monoclinic CCl₂EuN₂Sr (space group Cm, monoclinic) by r²SCAN → effective hole mass parallel to a 37 m₀
rhombohedral Rb₃S₈TiY₃ (space group R3̄m, rhombohedral) by r2SCAN+rVV10 → hole effective mass in the ab plane 0.59 m₀, m_h* (∥ c) 11 m₀
tetragonal In₂SnTe₄ (space group I4̄, tetragonal) by r2SCAN+rVV10 → hole effective mass in the ab plane 0.32 m₀, m_h* (∥ c) 4.3 m₀
rhombohedral AgCs₅Sb₂ (space group R3̄m, rhombohedral) by r2SCAN+rVV10 → hole effective mass in the ab plane 1.1 m₀, m_h* (∥ c) 0.93 m₀